First-principles data

crystal & space group & system & functional & remark & result \\
\hline
a-InZnO (In:Zn = 1:5) & - & O atom (bonded to 4 Zn; 2.77 Å from the defect) at interstitial H (charge -1; as H on metal; nearest metals Zn at 1.6 Å, Zn at 1.7 Å, Zn at 2.4 Å, Zn at 2.5 Å and In at 3.1 Å) & r²SCAN & not checked against measurements; a learned potential made the glass; usually not the lowest form at this charge; without the cell's charged background, about 0.2 eV higher per unit of positive charge; with the core hole its sign may differ & O 1s binding energy shift without final-state effects, relative to the O average in the defect-free film -0.06 eV; defect-induced initial-state shift in the O 1s binding energy of the same atom -0.20 eV \\
the (210) surface of antipolar orthorhombic (Pbca) HfO2 & - & long axis a, with water at a chemical potential of -1.0 eV from a free molecule's energy at 0 K, lowest termination found & r2SCAN+rVV10 & this method missed its lab check & specific surface energy 1.03 J m-2 \\
reaction ZrBr₄* + H* -> ZrBr₃* + HBr* on silicon-terminated ZrSi₂(021) (axis order c < a < b) & - & - & rev-vdW-DF2 & this method puts whole depositions too far uphill & energy of reaction with all species adsorbed separately 1.15 eV \\
Ru & P6₃/mmc & close-packed ledges of alternating A and B character on the (0001) surface plane, unreconstructed, one layer high, from the vicinal (0 1 -1 12) surface with terraces 14.0 Å wide, with two sorts of step in turn, for the Ru atom with 10 neighbours within 3.15 Å & PBEsol & - & displacement u_⊥ from the bulk lattice site (normal to the vicinal plane, positive outwards) 0.00 Å; average relative bond-length change Δd/d_bulk -0.2 %; ε_d − E_F (occupied states only) -2.85 eV \\
CH₃CCH* on Al-terminated D0₂₃ (tI16) ZrAl₃(110) & - & - & rev-vdW-DF2 & - & ΔZPVE on adsorption 0.04 eV; sum of net atomic Bader charges over the adsorbate -2.05 e; ΔΦ (after minus before adsorption) at one adsorbate per 1.47 nm² -0.19 eV; highest harmonic wavenumber of the adsorbate 2969 1/cm \\
indium solute at the Σ11[11̄0](113) symmetrical tilt grain boundary in face-centered cubic rhodium & - & one solute atom per 0.84 nm² & r²SCAN & not checked against measurements & segregation energy to the free surface, referenced to a substitutional solute in bulk Rh, most favourable site on either fracture surface (negative favours segregation) -1.50 eV \\
amorphous multicomponent oxide with In, Ga and Zn cations in a mole ratio of 2:1:2 & - & O atom (bonded to 2 Ga and 1 Zn; to 1 In, 2 Ga and 1 Zn without the defect; 3.30 Å from the defect) at interstitial H (charge -1; as a hydroxyl; nearest metals Zn at 2.3 Å, Zn at 2.4 Å, In at 2.4 Å, Zn at 2.5 Å and Ga at 3.3 Å) & r²SCAN & such values missed their lab check; a learned potential made the glass; it may ionize in a larger cell; metals trap two of the electrons, and in HSE06 such forms are almost never as stable as charge +1 & ¹⁷O quadrupole coupling constant (C_Q) 5.11 MHz; asymmetry parameter η of the electric field gradient tensor 0.23 \\
BH₃* dissociation into BH₂* + H* on the Mo(321) surface at an acac coverage of 1.8 nm⁻² & - & 1.67 nm² cell, acac: acetylacetonate & r2SCAN+rVV10//rev-vdW-DF2 & not checked against measurements; the layer has a lower arrangement that the search missed & energy of reaction with all species adsorbed separately -0.84 eV \\
AlN & - & Si–Zn defect pair (Si_Al–Zn_Al), charge 0, atom: Zn with 4 N at 2.00 to 2.08 Å, part of the defect & HSE06 ΔSCF on r2SCAN geometries & such values missed their lab check, which had only other elements & ΔE_B(Zn 2p) relative to Zn_Al (q = -1) 0.62 eV \\
GaAs & - & vacancy–H defect pair (V_As–Hᵢ), net spin 1 μB at charge +1 and 0 μB at charge 0 & DD-r2SCAN & one charge is never the lowest (negative U); such values missed their lab check & E_rel (q = 0, from the q = +1 geometry) 0.76 eV \\
a-GaZnO (Ga:Zn = 5:1) & - & Ga atom (bonded to 4 O; 3.69 Å from the defect) at interstitial H (charge +1; as a hydroxyl; nearest metals Ga at 2.3 Å, Ga at 2.3 Å, Ga at 2.5 Å, Ga at 3.3 Å and Ga at 3.3 Å) & HSE06 on r2SCAN geometries & such values missed their lab check; a learned potential made the glass & ⁷¹Ga C_Q 15.9 MHz \\
wurtzite Al₀.₆₇Sc₀.₃₃N(0001) capacitor with short-circuited Pt(111) electrodes & - & 8 cation planes thick, ordered alloy with zigzag chains of the rarer cation, fcc Pt strained to fit the film, single domain, with 1/3 O added for each outermost cation at its top interface, polarized away from the top interface & r2SCAN+rVV10 & not checked against measurements; an interface reacted; includes any change in the interface's reconstruction & excess-oxygen formation energy at the initially stoichiometric interface (uncorrected, chemical potential set by O₂ at 0 K) -2.96 eV per O added \\
non-crystalline SiO₂ with free OH at an areal density of 1.4 nm⁻² & - & etch step (*O)SiF3 + HCl(g) → *OH + SiClF3(g) (HCl breaking the last Si-O back bond; once the site has reacted with 2 HF), at the Si that starts bonded to F at 1.56, F at 1.57, F at 1.58 and O at 1.59 Å, whose 1.59 Å bond breaks, 1.45 nm² cell & HSE06-D3(BJ)//r2SCAN+rVV10 & r2SCAN+rVV10 missed its lab check on barriers; one patch of a glass that a learned potential made; one site of one small amorphous model; the surface is metastable, as it has a lower form & intrinsic activation barrier (referenced to the adsorbed reactants) 1.32 eV; transition-state energy minus the sum of the isolated reactant energies 0.93 eV; reverse activation barrier with respect to the adsorbed final state 0.86 eV; overall reaction barrier, taken as the greatest climb from any state to a later one on the energy profile including desorption 1.32 eV \\
single Zn atom adsorbed on the H-passivated Si(100)-2×1 surface with one H per dimer atom & - & - & r2SCAN+rVV10 & - & d_min(adatom–H) at the saddle point of the lowest-energy hopping path 2.94 Å; elevation above the unadsorbed surface's outermost atom at the activated state of the easiest hop 2.04 Å; Bader charge at the saddle point of the lowest-barrier hop 0.02 e; size of the adatom's Hirshfeld spin moment at the activated state of the easiest hop 0.00 μ_B \\
Pca2₁ HfO₂ with 6.25% Tb on cation sites, compensated by vacancies on 1.56% of O sites & - & stress-free, one quasi-random Hf30Tb2O63 cell, uniform polarization reversal with oxygen crossing the cation planes, through Pbcm & PBEsol & not checked against measurements & ferroelectric switching barrier 161.9 meV per formula unit; ΔE between final and initial polarization states, E_final − E_initial, with dopants kept on their original sites 3.2 meV per formula unit; P_s along c (ΔP/2) 66.9 μC/cm² \\
monoclinic HfO₂, space group P21/c, with Ca on 3.12% and Mo on 3.12% of cation sites & - & stress-free, one quasi-random Hf30CaMoO64 cell & r2SCAN+rVV10 & - & effective number of nearest neighbors of Ca 6.7; mean bond distance of Ca to its bonded neighbours 2.279 Å; effective number of nearest neighbors of Hf 6.7; mean bond distance of Hf to its bonded neighbours 2.124 Å; effective number of nearest neighbors of Mo 6.0; mean bond distance of Mo to its bonded neighbours 1.962 Å \\